Computed values

- ordered Rb₀.₅Li₀.₅NbSe₂ [P3̄m1]: HSE electron Fermi-surface complexity factor calculated with the HSE06 hybrid functional 10.6, HSE06 electron effective mass along the lightest direction 0.61 m_e, HSE06 electron effective mass along the heaviest direction 1.78 m_e, HSE06 minimum direct CB1–CB2 splitting near the CBM 0.03 eV, assured electron Fermi-surface complexity factor Nv*K* at the HSE06 level 9.3, assured electron density-of-states effective mass (HSE06) 3.23 m_e